compound & space group & case & functional & result & observed \\
\hline
Zr3Hf2TiGe2P & Ama2 & - & DFT (r2SCAN) & calculated density 8.470 g/cc; mean nearest-neighbour distance 2.701 angstrom; a-axis lattice constant 7.507 angstrom; unit cell dimension b 12.42 angstrom; lattice parameter c 7.190 angstrom & - \\
alpha-Ta3Ge & - & - & DFT (r2SCAN) & calculated density 14.79 g/cc; mean nearest-neighbour distance 2.623 angstrom; a-axis lattice constant 10.35 angstrom; lattice parameter c 5.158 angstrom; average distance from the Ge site to its 9 nearest neighbors 2.692 angstrom & density = 14.83 g/cm³ (Fe3P type, X-ray density, X-ray powder diffraction), a = 10.342, c = 5.153 Å (Fe3P type, X-ray powder diffraction) \\
Ni4Au2Ag3 & C2/m & - & DFT (r2SCAN) & calculated density 12.29 g/cc; mean nearest-neighbour distance 2.649 angstrom; a-axis lattice constant 8.352 angstrom; unit cell dimension b 3.940 angstrom; lattice parameter c 8.092 angstrom; angle between the a and c axes of the conventional cell 104.9 ° & - \\
Ru2RhNi2Ti5 & R-3m & - & DFT (r2SCAN) & calculated density 7.770 g/cc; mean nearest-neighbour distance 2.528 angstrom; a-axis lattice constant 4.280 angstrom; lattice parameter c 26.74 angstrom; mean first-shell distance ⟨R⟩ for the Ti site 2.804 angstrom & - \\
Ti3Ta5 & P4/mmm & - & DFT (r2SCAN) & calculated density 12.29 g/cc; mean nearest-neighbour distance 2.828 angstrom; a-axis lattice constant 3.317 angstrom; lattice parameter c 12.87 angstrom; average distance from the Ti site to its 8 nearest neighbors 2.856 angstrom & - \\
SrCa3Ag4 & P3m1 & - & DFT (r2SCAN) & calculated density 4.064 g/cc; mean nearest-neighbour distance 2.967 angstrom; a-axis lattice constant 4.642 angstrom; lattice parameter c 14.00 angstrom; average distance from the Ag site to its 3 nearest neighbors 2.681 angstrom & - \\
Rb2MoBr6 & Fm-3m & - & DFT-PBEsol & calculated density 4.417 g/cc; mean nearest-neighbour distance 2.781 angstrom; a-axis lattice constant 10.39 angstrom; average distance from the Mo site to its 6 nearest neighbors 2.525 angstrom & a = 10.5 Å (cubic) \\
Se & R-3m & - & r2SCAN+D3(BJ) & calculated density 5.076 g/cc; mean nearest-neighbour distance 2.252 angstrom; lattice parameter c 6.789 angstrom; mean first-shell distance ⟨R⟩ for the Se site 2.252 angstrom & Se (phase not stated): density = 4.79 g/cm³ (given as specific gravity) \\
C2H4N2S2 & P21/c & - & HSE06+D3 & calculated density 1.596 g/cc; mean nearest-neighbour distance 1.175 angstrom; a-axis lattice constant 3.982 angstrom; unit cell dimension b 7.825 angstrom; lattice parameter c 8.421 angstrom; angle between the a and c axes of the conventional cell 107.6 ° & - \\
Ag3AuSb4Te4 & P-1 & P-1 order with 50% unlike pairs & DFT-PBEsol & calculated density 7.928 g/cc; mean nearest-neighbour distance 2.783 angstrom; a-axis lattice constant 8.718 angstrom; unit cell dimension b 8.734 angstrom; lattice parameter c 10.43 angstrom & - \\
In2PSb & Pmc21 & - & hybrid DFT (HSE06) & calculated density 5.286 g/cc; mean nearest-neighbour distance 2.630 angstrom; a-axis lattice constant 4.382 angstrom; unit cell dimension b 7.607 angstrom; lattice parameter c 7.208 angstrom; average distance from the In site to its 4 nearest neighbors 2.696 angstrom & - \\
HfZrTi2N4 & R3m & - & DFT (r2SCAN) & calculated density 8.186 g/cc; mean nearest-neighbour distance 2.185 angstrom; a-axis lattice constant 3.118 angstrom; lattice parameter c 30.47 angstrom; average distance from the Ti site to its 6 nearest neighbors 2.163 angstrom & - \\